According to PBEsol (partly with r2SCAN force constants) + T-matrix and Boltzmann transport, Mg incorporated on the C sublattice in 4H-silicon carbide (4H, Mg_C(k), q = 0, relaxed to an off-site Mg_i–V_C-like geometry, n<sub>def</sub> = 1×10²⁰ cm⁻³, orientational average) (remark: the same calculation in r2SCAN missed its lab check; from a small supercell, whose images affect the defect strongly) has a κ<sub>lat</sub> at 300 K with boundary scattering (L = 20 nm) of 19.7 W/(m K), a κ<sub>lat</sub> at 300 K with boundary scattering (L = 100 nm) of 36.0 W/(m K) and a κ<sub>lat</sub> at 300 K with boundary scattering (L = 1000 nm) of 62.7 W/(m K).

At the HSE06 (partly with r2SCAN force constants) + T-matrix and Boltzmann transport level, interstitial Fe in C (space group Fd-3m) (charge +1, 1 unpaired electron, no free-carrier scattering) (remark: the same calculation in r2SCAN missed its lab check on dopants that give free carriers; leaves out scattering by the defect's spin or reorientation; from a small supercell, whose images affect the defect strongly) shows a phonon thermal conductivity at 300 K and a defect density of 1 × 10¹⁷ cm⁻³ of 2570 W/(m K), a κ<sub>ph</sub> (T = 300 K, n<sub>def</sub> = 1 × 10¹⁸ cm⁻³) of 2280 W/(m K), a 300 K lattice thermal conductivity at a defect density of 1E19 cm-3 of 1280 W/(m K) and a lattice thermal conductivity κ<sub>L</sub> (300 K, 1e20 defects/cm³) of 390 W/(m K).